Computed values

Q: What does r2SCAN molecular dynamics give for a recoiling O atom in SiO2 (α-quartz structure, bonded to 2 Si, 180-atom cell at 0 K, kicked along [-0.37 -0.63 1 -0.83], 23° from pointing at a bonded neighbour, on a line that passes 0.6 Å from the Si atom 1.5 Å ahead) (remark: this method missed its lab check in oxides; the damage lies in a narrow window, as a stronger kick left none; from the kinematics of one head-on collision with a free atom)?
A: The minimum incident H ion energy to transfer the threshold displacement energy (any surviving defect) is 153 eV, the minimum incident He ion energy to transfer the threshold displacement energy (any surviving defect) is 53.4 eV, the minimum incident B ion energy to transfer the threshold displacement energy (any surviving defect) is 35.5 eV, the minimum incident F ion energy to transfer the threshold displacement energy (any surviving defect) is 34.5 eV, the minimum incident Ar ion energy to transfer the threshold displacement energy (any surviving defect) is 41.9 eV and the minimum incident As ion energy to transfer the threshold displacement energy (any surviving defect) is 59.0 eV.